Simulation summary

Formula & Space group & System & Functional & Total energy per atom referenced to zero strain [meV/atom] & Average in-plane stress (σ$_{xx}$ + σ$_{yy}$)/2 (tensile > 0) [GPa] \\
\hline
Fe$_2$Pt$_3$Pd$_3$ & P4mm, tetragonal & (001)-plane biaxial strain: -2.25% & EAM (force field) & 10.33 & -5.420 \\